crystal  space group  case  method  remark  isotropic component of the phosphorus-31 hyperfine tensor [MHz]  ³¹P anisotropic hyperfine coupling constant b (A∥ = a + 2b) [MHz]
zinc-blende GaP  F-43m  Hf on Ga's site, charge -1, spin 1, about C3v symmetry, nucleus: P with 3 Ga at 2.34 Å and 1 Hf at 2.48 Å, 2.48 Å from the atom with the most spin, mean of 3 alike  PBEsol on HSE06 geometries  the isotropic part lacks core polarization; in a test radical the isotropic part was over 25% off the all-electron value  -30.4  -0.64